DD-PBE0 run on LuH2O2Cl [P2_1/m], neutral Cl vacancy (V_Cl), 24 atoms per supercell finished: calculated maximum gap around the Fermi energy = 4.363 eV, calculated energy separation between the highest filled and lowest empty states = 1.695 eV, total magnetization of the cell = 1 μB, maximum site-projected spin moment = 0.049 μB